Simulation summary

Crystal & Space group & Theory & Remark & Formation energy referenced to the P-43m phases of NaCu3TiSe4 and NaLi3TiSe4 [meV atom⁻¹] \\
\hline
TiCuLi2NaSe4 & P-42m, tetragonal & PBE & doubtful: the cell and its end members may not have kept one structure & -9.633 \\